{"formula": "TaNbCN", "sg": "No. 186", "case": "neutral Nb_Ta center, 32-site supercell", "xc": "LDA", "electronic density of states near the Fermi level (within about 0.4 eV) [states/eV per atom]": 0.318}
{"formula": "HfPdAgIn(110) surface", "sg": "No. 216", "case": "slab thickness = 11.6 Å", "xc": "r2SCAN", "electronic density of states near the Fermi level (within about 0.2 eV) [states/eV per atom]": 0.541}
{"formula": "CdHgZn6Se8", "sg": "No. 111", "xc": "HSE06", "calculated maximum gap around the Fermi energy [eV]": 1.858, "calculated energy separation between the highest filled and lowest empty states [eV]": 1.858}
{"formula": "TiSe2(001) surface", "sg": "No. 227", "case": "slab thickness = 7.5 Å", "xc": "PBEsol", "E_vac − E_F [eV]": 5.4}
{"formula": "Ag6Cu5Al", "sg": "No. 38", "case": "neutral V_Ag center (next to 6 Ag and 6 Cu), supercell size: 36 atoms, reference: pure elements", "xc": "LDA", "remark": "doubtful: it includes the strain energy of another functional's geometry", "formation energy [eV]": 1.4}
{"formula": "CaAuZn3(110) surface", "sg": "No. 63", "case": "slab thickness = 5.1 Å", "xc": "vdW-DF3-opt2", "remark": "doubtful: it includes the strain energy of another functional's geometry", "specific surface energy [J/m^2]": 0.9}
{"formula": "AgInSeO5", "sg": "No. 15", "case": "neutral V_In center, supercell size: 32 atoms, reference: pure elements", "xc": "PBEsol", "remark": "doubtful", "formation energy [eV]": 6.1}
{"formula": "Fe2CuAl2Ga", "sg": "No. 139", "xc": "SevenNet-0 (machine-learned potential)", "G_VRH [GPa]": 33.31, "isotropic Young's modulus in the Voigt–Reuss–Hill (VRH) scheme [GPa]": 92.31, "maximum zone-centre phonon frequency ω_max of the modelled cell [1/cm]": 315.6, "VRH Poisson's ratio": 0.385, "aggregate compressional wave velocity V_P [km s⁻¹]": 5.150, "polycrystalline transverse sound velocity [km s⁻¹]": 2.224}
{"formula": "FeSeS(001) surface", "sg": "No. 198", "case": "slab thickness = 5.5 Å", "xc": "PBEsol", "electron affinity χ [eV]": 4.6}
{"formula": "ZrS2Br2", "case": "freestanding sheet", "xc": "TASK", "electron affinity χ [eV]": 4.2}
{"formula": "Hf2Zn(100) surface", "sg": "No. 139", "case": "slab thickness = 6.4 Å", "xc": "HSE06", "remark": "doubtful: it includes the strain energy of another functional's geometry", "specific surface energy [J/m^2]": 2.1}
{"formula": "TaRh(101) surface", "sg": "No. 123", "case": "slab thickness = 18.2 Å", "xc": "HISS+SOC", "calculated bandgap energy [eV]": 0.0, "lab value": "bulk TaRh (phase not stated): band gap 0 eV (a metal, no gap)"}
{"formula": "RbCrSe2", "sg": "R-3m", "case": "(11-20) surface, 7.6 Å film", "xc": "HSE06", "ionisation energy [eV]": 4.1}
{"formula": "FeCoNi3", "sg": "No. 107", "xc": "LDA", "electronic density of states near the Fermi level (within about 0.2 eV) [states/eV per atom]": 1.271, "DOS spin polarization near E_F [%]": -64.98, "maximum spin magnetic moment on a single atom [μ_B]": 2.427}
{"formula": "In2Bi2SSeTe4", "sg": "No. 8", "xc": "rVV10", "volume [Å³ per atom]": 32}
{"formula": "Zn6SeTe5", "sg": "No. 6", "xc": "TASK", "calculated maximum gap around the Fermi energy [eV]": 2.228, "calculated energy separation between the highest filled and lowest empty states [eV]": 2.228}
{"formula": "Y6BS5", "sg": "No. 12", "xc": "SevenNet-l3i5 (machine-learned potential)", "volume [Å³ per atom]": 21}
{"formula": "Al4PAs2Sb(100) surface", "sg": "No. 121", "case": "slab thickness = 5.7 Å", "xc": "HSE06", "average nearest-neighbor distance [Å]": 2.490, "film thickness measured between the outermost atomic centers [Å]": 3.876, "smallest interatomic separation [Å]": 2.425}
{"formula": "Pt5PdCo4Ni2", "sg": "Imm2", "xc": "r2SCAN", "remark": "doubtful: the run may have ended in a false, metastable or unconverged electronic or spin state", "electronic density of states near the Fermi level (within about 0.4 eV) [states/eV per atom]": 0.809}
{"formula": "Hf4NbMoC4N2", "sg": "C2", "xc": "r2SCAN", "crystal density [g/cm3]": 11.67, "average nearest-neighbor distance [Å]": 2.228, "unit-cell edge length a [Å]": 9.438, "unit cell dimension b [Å]": 5.446, "unit-cell parameter c [Å]": 5.418, "β angle of the conventional unit cell [degrees]": 90.62}
{"formula": "Mo2Ru3Ni", "sg": "No. 156", "xc": "HSE12s", "calculated bandgap energy [eV]": 0.0}
{"formula": "Ni6Cu3Sn2Sb", "sg": "P-3m1", "case": "Li substituting for Ni (next to 4 Cu, 1 Sb and 3 Sn), 1 in 24", "xc": "PBEsol", "electronic density of states near the Fermi level (within about 0.4 eV) [states/eV per atom]": 0.530}
{"formula": "LaTeO4F", "sg": "No. 12", "case": "neutral V_Te center, 28-site supercell", "xc": "HSE06", "calculated maximum gap around the Fermi energy [eV]": 2.631, "calculated energy separation between the highest filled and lowest empty states [eV]": 2.631, "cell spin magnetic moment [μ_B]": 2, "maximum spin magnetic moment on a single atom [μ_B]": 0.672}
{"formula": "BiRhBr6", "case": "neutral Bi vacancy in a sheet, 32-atom cell", "xc": "r2SCAN", "out-of-plane distance between the outermost atoms [Å]": 2.987, "mean radial shift ⟨Δr⟩ of the defect's first neighbours (negative if inward) [Å]": -0.187, "maximum host-atom displacement [Å]": 0.234}